Simulation summary

formula & space group & method & result \\
\hline
GaCrS$_{3}$ & C2/c & r²SCAN & electron mass (at 4° from the normal to the bc plane) 2.2 m_e; electron mass (along b) 3.0 m_e; electron mass (at 4° from c) 5.2 m_e \\
La$_{8}$SiBi$_{3}$Te$_{4}$ & R$\bar{3}$m & r2SCAN+rVV10 & nearest neighbours (La–Si) 3.10 Å; nearest neighbours (La–Bi) 3.24 Å; nearest neighbours (La–Te) 3.27 Å \\
BaCu$_{2}$(PO$_{4}$)$_{2}$·H$_{2}$O & P2$_{1}$2$_{1}$2$_{1}$ & HSE & computed band gap 4.0 eV \\
Cs$_{2}$NaRhBr$_{6}$ & P$\bar{3}$m1 & r2SCAN+rVV10 & mean electron effective mass 1.30 electron masses \\
PbHgPaBr$_{6}$ & P$\bar{3}$1c & r2SCAN+rVV10 & formation energy -1.2 eV per atom \\
BaAgCu$_{2}$Cl$_{6}$ & P$\bar{1}$ & HSE & sizes of the largest moments within atomic spheres (Cu) 0.55 μB \\
Ti$_{2}$Pt$_{2}$GaBi & I$\bar{4}$2d & r²SCAN & quadrupole coupling size (Ga) 4.36 MHz; highest NQR line (Ga) 2.18 MHz; field gradient Vzz (Bi) 3.52 ×10²¹ V/m²; field gradient's asymmetry (Bi) 0.00; quadrupole coupling size (Bi) 36.0 MHz; highest NQR line (Bi) 5.99 MHz \\
LaSiF & Cmcm & r²SCAN & field gradient Vzz (F) 1.15 ×10²¹ V/m²; field gradient's asymmetry (F) 0.15 \\
Ti$_{6}$Pt$_{7}$Al$_{16}$ & Fm$\bar{3}$m & r²SCAN & colour CIELAB (L*) 78; colour CIELAB (a*) 0.00; colour CIELAB (b*) 6; colour CIELAB (C*) 6 \\
Y$_{2}$RuAu & P4/mmm & r²SCAN & colour CIELAB (L*) 74; colour CIELAB (a*) 5; colour CIELAB (b*) 1; colour CIELAB (C*) 5 \\
Sc$_{2}$ZrZn$_{3}$ & P$\bar{3}$m1 & r²SCAN & formation energy -0.4 eV per atom \\
Y$_{3}$Si$_{5}$ON$_{9}$ & Pbcm & r²SCAN & bulk over shear modulus 1.57; longitudinal sound speed 8.96 km/s; transverse sound speed 5.26 km/s; mean sound speed 5.83 km/s; Debye temperature 760 K; minimum lattice thermal conductivity 2.1 W/(m K) \\